First-principles data

Formula & Space group & Functional & Remark & Energy of mixing from TiO2 and GeO2 in the P6222 structure [meV/atom] \\
\hline
TiGe2O6 & C222, #21 & r2SCAN & doubtful: the cell and its end members may not have kept one structure & -15.84 \\
Ti2GeO6 & C222, #21 & rigid-ion Morse (force field) & doubtful: the cell and its end members may not have kept one structure & 0.876 \\